First-principles data

[r²SCAN] Cr₈Mn₃ZnS₁₆ (R3m): mean electron effective mass = 0.88 electron masses